Calculations on the dissociation of adsorbed CH3CHCHC into adsorbed CH2CHCHC and H on Ni/Si-terminated NiSi(010) (b < a < c setting) with optB88-vdW//rev-vdW-DF2 (remark: the same calculation in rev-vdW-DF2 missed its lab check) yield an activation energy from the adsorbed reactant of 1.08 eV. With RPBE//rev-vdW-DF2, we obtain for the elementary step CHCCHCHCO* + * → CHCHCCH* + CO* on Ir(100) an activation energy from the adsorbed reactant of 0.34 eV. With RPBE//rev-vdW-DF2, we obtain for conversion of adsorbed Mo((CH3)3CN)2(N(CH3)2)2 into Mo((CH3)3CN)2(CH3NCH2)(N(CH3)2) and an H atom, both adsorbed, on molybdenum (110) precovered by 24.0 B atoms per square nanometre (surface cell area 1.75 nm²) (remark: the search may have missed a lower arrangement of the layer) an activation energy from the adsorbed reactant of 0.82 eV and an E_TS relative to the gas-phase reactant of 0.21 eV. Calculations on SiBrCH3* ⟶ SiCH3* + Br* on the Si-terminated ZrSi2(021) surface (c < a < b) with RPBE//rev-vdW-DF2 yield an activation energy from the adsorbed reactant of 0.34 eV.